Calculated properties

Formula; Space group; Case; Functional; (-1/0) charge transition level above the VBM [eV]; (-1/0) charge transition level below the CBM [eV]
kesterite Ag2ZnGeS4; I-4; point defect N(S); r²SCAN with HSE06 band edges; 0.75; 1.40